Task: estimate the r²SCAN result for antipolar orthorhombic (Pbca) HfO2 with Ca on 3.12% of the cation sites and compensating vacancies on 1.56% of the O sites (stress-free, one quasi-random Hf31CaO63 cell) (remark: not checked against measurements).
Answer: shortest edge of the pseudocubic cell 5.011 Å, middle edge of the pseudocubic cell 5.084 Å and longest edge of the pseudocubic cell 5.236 Å

Q: What does HISS give for a Ru-on-Zr substitution (Ru_Zr) in monoclinic ZrO2 (total spin moment of 1 μB in the -1 charge state and 0 μB in the -2 charge state) (remark: the host also self-traps holes; such values missed their lab check)?
A: The vertical emission energy if radiative (hole capture at charge -2) is 3.61 eV and the vertical photoionization energy (hole release from charge -1) is 5.53 eV.

Q: What does HSE06 (relaxed in HSE06) give for interstitial hydrogen in low-density amorphous InGaZnO4 (5.24 g/cm³) (averaged across sites) (remark: a learned potential made the glass; probably too shallow; leaves out levels buried in the valence band, so may be too shallow)?
A: The filled Kohn-Sham level of H relative to the conduction band minimum (charge -1) is -2.13 eV.

Q: What does r²SCAN give for wurtzite ZnO doped with 8.33% Sr on the cation sites (cell and ions relaxed to zero stress, single Zn44Sr4O48 SQS cell) (remark: the same calculation in r2SCAN+rVV10 missed its lab check)?
A: The optical permittivity perpendicular to c is 4.22 and the optical permittivity along c is 4.27.

Q: What does transition-state theory on optB88-vdW//r2SCAN+rVV10 give for the reaction Hf(NMe2)4 → HfC8H24N4(H)* (in which the surface's O-H bond parts, with what it took from the surface in brackets; Hf(NMe2)4 = tetrakis(dimethylamido)hafnium) at a full inhibitor layer of bis(dimethylamino)dimethylsilane (bound by SiMe2(NMe2)2 + H* → SiC4H12N* + C2H7N; 1.7 per nm²) on a-HfO2 slab with 6.7 surface OH per nm² (10 Pa gas pressure, 1.19 nm² cell) (remark: not checked against measurements; one patch of a glass that a learned potential made; with estimated vibrations)?
A: The log10 of the rate constant of the reaction from the adsorbed state in s⁻¹ (250 °C) is 3.8.

Q: What does harmonic transition-state theory on rev-vdW-DF2 give for Ru(acac)3* → Ru(acac)2* + acac* on H-precovered Ru(0001) (5.0 H/nm²) (1.59 nm² cell, acac: acetylacetonate) (remark: this method missed its lab check on clean surfaces' barriers; the search may have missed a lower arrangement of the layer; DFT didn't follow the whole path; may be too fast, as any rise to the separated fragments isn't counted)?
A: The log10 of the forward rate constant in s⁻¹ (200 °C) is 9.8, the log10 of the forward rate constant in s⁻¹ (300 °C) is 10.3 and the log10 of the forward rate constant in s⁻¹ (400 °C) is 10.6.

Task: estimate the LAK on r2SCAN geometries result for an In atom (bonded to 6 O; to 7 O without the defect; 3.62 Å from the defect) at an O vacancy (charge +2; the missing O was bonded to 3 In and 1 Zn; nearest metals In at 2.2 Å, In at 2.2 Å, In at 2.4 Å, Zn at 2.9 Å and In at 3.6 Å) in amorphous multicomponent oxide with In, Ga and Zn cations in a mole ratio of 2:1:1 (remark: such values missed their lab check, which had only other elements; a learned potential made the glass; includes a lasting rearrangement of the glass; the sign means little, as η is near 1).
Answer: quadrupole coupling C_Q of ¹¹⁵In 177 MHz

Task: estimate the PBEsol ΔSCF on r2SCAN+rVV10 geometries result for a Cl atom (bonded to Sn; Cl-Sn 2.34 Å; one of 2 alike) of intact adsorbed SnCl4 on amorphous Al2O3 surface with OH at an areal density of 7.2 nm⁻² (coverage 0.90 × 10¹⁴ cm⁻²) (remark: its lab check passed, but had no case like this; one small patch, and a learned potential made the glass; the surface is metastable, as it has a lower form).
Answer: core-level Cl 2p3/2 binding energy (from the vacuum level of the adsorbate-free surface, calibrated to one measured line) 203.42 eV

Task: estimate the PBE0-D3(BJ) result for gaseous GaCl2(O2CH).
Answer: dipole moment 2.58 D, HOMO energy -9.33 eV, calculated HOMO-LUMO gap 7.97 eV, zero-point energy 71.2 kJ/mol, standard entropy at 298 K 361 J/(mol K) and harmonic wavenumber of the strongest infrared band 1610 cm-1

Q: What does r2SCAN+rVV10 with its own Born charges and ε∞ give for Hf-substituted perovskite SrTiO3 (1 Hf on Ti sites per 4 formula units) (stress-free, space group P1, pseudocubic axes a ≤ b ≤ c, single domain at 0 K and fixed strain) (remark: this method missed its lab check; a very soft mode makes the permittivity uncertain along one axis; functionals disagree over twofold along one direction; the cell is polar, so this may be a frozen ferroelectric's response; its symmetry isn't settled; omits the quantum motion that keeps real SrTiO3 non-polar)?
A: The static permittivity along a is 272, the static permittivity along b is 283 and the static permittivity along c is 45.2.

Task: estimate the r2SCAN + T-matrix and Boltzmann transport result for the Ga vacancy in alpha-GaN (defects of charge -3 at 1×10²⁰ cm⁻³, no scattering by free electrons or holes, mean over crystal directions) (remark: this method missed its lab check on dopants that give free carriers; the defect's scattering is probably a little low; a lower structure may have been missed; this charge state may not be the stable one).
Answer: reduction of the lattice thermal conductivity at 300 K 63 % and added thermal resistivity at 300 K 7.1 m K/kW

Task: estimate the r²SCAN result for an In atom (bonded to 6 O at 2.10 to 2.30 Å) in amorphous multicomponent oxide with In, Ga and Zn cations in a mole ratio of 1:1:2 (quenched structure 1, no defects) (remark: such values missed their lab check, which had only other elements; a learned potential made the glass).
Answer: quadrupole coupling C_Q of ¹¹⁵In 173 MHz and field-gradient asymmetry η 0.16